Q: What does r²SCAN+rVV10 give for Fm-3m SrSe(100) on R-3m RbTmO2(0001)?
A: The work of separation is 0.15 J/m², the smallest cross-interface atomic separation is 3.73 Å and the interface dipole barrier is 0.40 eV.

Q: What does r²SCAN+rVV10 give for Ge₂Sb₂Te₅ (0001)/MgAl₂C₂ (0001)?
A: The work of separation is 0.47 J/m², the smallest cross-interface atomic separation is 2.93 Å and the interface dipole barrier is 0.89 eV.